{"compound": "amorphous In-Ga oxide (In:Ga = 1:1)", "system": "In atom (with a share of the trapped electrons; neighbours O at 2.17, 2.18, 2.19 and 2.30 Å; nearest metal In at 2.87 Å; 2.07 Å from the defect) at an O vacancy holding one H (charge -1; as H on metal; the missing O was bonded to 4 In; nearest metals In at 2.0 Å, In at 2.1 Å, In at 2.3 Å, In at 2.4 Å and In at 3.8 Å)", "method": "r²SCAN", "remark": "not checked against measurements; a learned potential made the glass; it may ionize in a larger cell; metals trap two of the electrons, and in HSE06 such forms are almost never as stable as charge +1; without the cell's charged background, about 0.2 eV higher per unit of positive charge; with the core hole its sign may differ", "initial-state In 1s binding-energy shift (relative to its element's mean in the defect-free film) [eV]": 0.13, "initial-state In 1s binding-energy shift (relative to the same atom without the defect) [eV]": 0.08}
{"compound": "amorphous oxide with a metal composition of In:Ga:Zn = 2:3:1", "system": "In atom (bonded to 4 O; to 5 O without the defect; 2.81 Å from the defect) at an O vacancy holding one H (charge +1; as H on metal; the missing O was bonded to 2 In and 2 Ga; nearest metals Ga at 1.9 Å, Ga at 2.4 Å, In at 2.4 Å, In at 2.8 Å and In at 3.4 Å)", "method": "r²SCAN", "remark": "not checked against measurements; a learned potential made the glass; without the cell's charged background, about 0.2 eV higher per unit of positive charge; with the core hole its sign may differ", "initial-state In 1s binding-energy shift (relative to its element's mean in the defect-free film) [eV]": 0.63, "initial-state In 1s binding-energy shift (relative to the same atom without the defect) [eV]": 0.52}
{"compound": "amorphous In-Zn oxide (In:Zn = 2:1)", "system": "In atom (bonded to 5 O; to 6 O without the defect; 2.44 Å from the defect) at an O vacancy holding two H (charge 0; as two H on metals; the missing O was bonded to 3 In and 1 Zn; nearest metals In at 2.0 Å, In at 2.1 Å, In at 2.4 Å, Zn at 2.7 Å and In at 3.3 Å)", "method": "r²SCAN", "remark": "not checked against measurements; a learned potential made the glass; with the core hole its sign may differ", "initial-state In 1s binding-energy shift (relative to its element's mean in the defect-free film) [eV]": -0.08, "initial-state In 1s binding-energy shift (relative to the same atom without the defect) [eV]": 0.09}
{"compound": "amorphous indium zinc oxide with an atomic In:Zn ratio of 1:2", "system": "In atom (bonded to 5 O and 1 H; to 5 O without the defect; 2.18 Å from the defect) at interstitial H (charge -1; as H on metal; nearest metals Zn at 1.6 Å, In at 2.2 Å, Zn at 2.4 Å, Zn at 3.1 Å and In at 3.3 Å)", "method": "r²SCAN", "remark": "not checked against measurements; a learned potential made the glass; usually not the lowest form at this charge; without the cell's charged background, about 0.2 eV higher per unit of positive charge; with the core hole its sign may differ", "initial-state In 1s binding-energy shift (relative to its element's mean in the defect-free film) [eV]": -0.10, "initial-state In 1s binding-energy shift (relative to the same atom without the defect) [eV]": -0.17}
{"compound": "amorphous oxide with a metal composition of In:Ga:Zn = 3:2:1", "system": "In atom (bonded to 6 O; 3.61 Å from the defect) at an O vacancy holding one H (charge -1; as H on metal; the missing O was bonded to 1 In, 1 Ga and 1 Zn; nearest metals In at 1.9 Å, Ga at 2.0 Å, Zn at 2.4 Å, In at 2.5 Å and Ga at 3.0 Å)", "method": "r²SCAN", "remark": "not checked against measurements; a learned potential made the glass; it may ionize in a larger cell; metals trap two of the electrons, and in HSE06 such forms are almost never as stable as charge +1; includes a lasting rearrangement of the glass; without the cell's charged background, about 0.2 eV higher per unit of positive charge; with the core hole its sign may differ", "initial-state In 1s binding-energy shift (relative to its element's mean in the defect-free film) [eV]": 0.21, "initial-state In 1s binding-energy shift (relative to the same atom without the defect) [eV]": 0.13}
{"compound": "amorphous indium gallium oxide with an atomic In:Ga ratio of 2:1", "system": "In atom (bonded to 6 O; to 7 O without the defect; 2.47 Å from the defect) at an O vacancy (charge +2; the missing O was bonded to 4 In; nearest metals In at 2.2 Å, In at 2.3 Å, In at 2.3 Å, In at 2.5 Å and In at 3.6 Å)", "method": "r²SCAN", "remark": "not checked against measurements; a learned potential made the glass; without the cell's charged background, about 0.2 eV higher per unit of positive charge; with the core hole its sign may differ", "initial-state In 1s binding-energy shift (relative to its element's mean in the defect-free film) [eV]": 0.24, "initial-state In 1s binding-energy shift (relative to the same atom without the defect) [eV]": 0.27}
{"compound": "amorphous oxide with a metal composition of In:Ga:Zn = 2:1:2", "system": "In atom (bonded to 6 O; 2.64 Å from the defect) at interstitial H (charge +1; as a hydroxyl; nearest metals Zn at 2.4 Å, Zn at 2.4 Å, In at 2.5 Å, In at 2.6 Å and Ga at 2.7 Å)", "method": "r²SCAN", "remark": "not checked against measurements; a learned potential made the glass; without the cell's charged background, about 0.2 eV higher per unit of positive charge; with the core hole its sign may differ", "initial-state In 1s binding-energy shift (relative to its element's mean in the defect-free film) [eV]": -0.19, "initial-state In 1s binding-energy shift (relative to the same atom without the defect) [eV]": 0.38}
{"compound": "amorphous indium zinc oxide with an atomic In:Zn ratio of 1:1", "system": "In atom (bonded to 6 O; 3.23 Å from the defect) at interstitial H (charge -1; as H on metal; nearest metals In at 1.9 Å, In at 2.0 Å, In at 2.6 Å, In at 3.2 Å and In at 3.5 Å)", "method": "r²SCAN", "remark": "not checked against measurements; a learned potential made the glass; usually not the lowest form at this charge; without the cell's charged background, about 0.2 eV higher per unit of positive charge; with the core hole its sign may differ", "initial-state In 1s binding-energy shift (relative to its element's mean in the defect-free film) [eV]": -0.43, "initial-state In 1s binding-energy shift (relative to the same atom without the defect) [eV]": -0.15}